Al2Be2C7Zr4 (space group P-3m1, No. 164) (rich: C) was studied in DFT (r2SCAN), where its surface energy of the easiest face's energetically favored termination at the upper limit of the C chemical potential equals 0.48 J m-2.
Within DFT (r2SCAN), Ta8C7 (space group P-3m1) (rich: C) is found to have a surface energy of the easiest face's energetically favored termination at the upper limit of the C chemical potential of 2.28 J m-2.